Computed values

At the r2SCAN+D3(BJ) level, a neutral O interstitial in La12InSn3 (P4/mmm) (32-atom cell) shows a density of states within about 0.4 eV of the Fermi level of 1.115 states/eV per atom.
According to r2SCAN-L, Mg_Ti^× in Mg-Ti-Zn compound MgTiZn6 (P4/mmm) (periodic cell with 32 atoms) has a density of states within about 0.4 eV of the Fermi level of 0.449 states/eV per atom.
According to rVV10, Al_Cd in platinum cadmium phosphide (Pt5CdP) (P4/mmm) (site fraction 1/4) has a density of states within about 0.4 eV of the Fermi level of 0.422 states/eV per atom.
According to optB86b-vdW, the Sr-Ti-Ir compound SrTiIr (P4/nmm) has a density of states within about 0.4 eV of the Fermi level of 0.909 states/eV per atom.
At the r²SCAN level, BaPd5Au7 (Imm2) shows a density of states within about 0.4 eV of the Fermi level of 0.458 states/eV per atom.
According to r²SCAN, the Y-Au-Bi compound YAuBi2 (C2/m) has a density of states within about 0.4 eV of the Fermi level of 0.388 states/eV per atom.
At the PBEsol level, V_Zr^× (3-fold site) in zirconium zinc oxide (Zr4ZnO2) (P21/m) (periodic cell with 28 atoms) shows a density of states within about 0.4 eV of the Fermi level of 0.475 states/eV per atom.
At the TASK level, the La-Pd-Ga-Al compound LaPdGa2Al4 (P4/mmm) shows a density of states within about 0.4 eV of the Fermi level of 0.195 states/eV per atom.
At the SOGGA level, Cd substituting for Nb (site 2 of 2) in monoclinic NbTe2 (C2/m) (1 in 9) shows a density of states within about 0.4 eV of the Fermi level of 0.543 states/eV per atom.
At the r²SCAN level, Mo_Ta in Ti-Ta-Nb-Rh compound TiTaNbRh (F-43m) (site fraction 1/8) shows a density of states within about 0.4 eV of the Fermi level of 0.817 states/eV per atom.
According to HISS, a neutral La-on-Ru antisite (7-fold site) in La8Ru3Pt2 (P-1) (26-atom cell) has a density of states within about 0.4 eV of the Fermi level of 0.667 states/eV per atom.
At the mBEEF level, Cu_Co in Fe-Co compound Fe5Co (P4/mmm) (site fraction 1/4) shows a density of states within about 0.4 eV of the Fermi level of 0.686 states/eV per atom, a spin polarisation near the Fermi level of -35.35 %, a net spin moment of the cell of 57.24 μB and a largest spin moment on one atom of 2.753 μB.